Calculations on a (110)-oriented surface of orthorhombic rubidium nickel sulfide (Rb2Ni3S4) (space group Fmmm) (7.5 Å film) with r²SCAN+rVV10 (remark: doubtful: it includes the strain energy of another functional's geometry) yield a surface energy of 0.97 J/m2.
With EAM (force field), we obtain for a (110)-oriented surface of orthorhombic MoPt3 intermetallic (space group Pmmm) (6.8 Å film) a surface energy of 2.07 J/m2.
Calculations on a (100)-oriented surface of orthorhombic ordered BaS0.2Se0.8 (space group Immm) (9.2 Å film) with GAM (remark: doubtful: it includes the strain energy of another functional's geometry) yield a surface energy of 0.58 J/m2.
Calculations on a (100)-oriented surface of tetragonal europium platinum germanide (EuPtGe3) (space group I4mm) (8.9 Å film) with optPBE-vdW (remark: doubtful: it includes the strain energy of another functional's geometry) yield a surface energy of 0.75 J/m2.